First-principles data

Within DD-PBE0 on HSE06 geometries, Cl on O's site next to Mg on Ga's site in beta-Ga2O3 in C2/m (charge +1, spin 1/2, on the O site with 3 Ga at a mean 1.91 Å and the Ga site with 6 O at a mean 2.00 Å, about C1 symmetry, nucleus: Cl with 2 Ga at 2.24 to 2.40 Å and 1 Mg at 2.40 Å, part of the defect, 3.14 Å from the atom with the most spin) is found to have a ³⁵Cl quadrupole coupling constant of -19.1 MHz and a spin density integrated over the atom's Voronoi cell of -0.001 electrons.

Within HSE06, the complex formed by a chlorine substitutional on oxygen and a fluorine substitutional on oxygen in alpha-aluminum oxide (charge -1, spin 1/2, about C1 symmetry, nucleus: Cl with 4 Al at 2.20 to 2.43 Å and 1 F at 2.37 Å, part of the defect, 2.43 Å from the atom with the most spin) (remark: this charge is never the stable one) is found to have a ³⁵Cl quadrupole coupling constant of 15.4 MHz, an asymmetry parameter of the electric-field-gradient (EFG) tensor of 0.50, a spin density integrated over the atom's Voronoi cell of 0.023 electrons, a site-projected net spin of s character (PAW sphere) of 0.002 electrons, a p-orbital spin population in the atom's PAW sphere of 0.005 electrons and an integrated d spin density inside the atomic PAW sphere of 0.006 electrons.

The complex formed by a chlorine substitutional on carbon and a vanadium substitutional on silicon in 4H-silicon carbide (4H polytype, charge +3, spin 1/2, on the quasi-cubic site of C and the quasi-cubic site of Si, about Cs symmetry, nucleus: Cl with 3 Si at 2.30 to 2.31 Å and 1 V at 2.47 Å, part of the defect, 2.47 Å from the atom with the most spin) was studied in r2SCAN on HSE06 geometries, where its ³⁵Cl quadrupole coupling constant equals 3.42 MHz and its spin density integrated over the atom's Voronoi cell equals 0.007 electrons.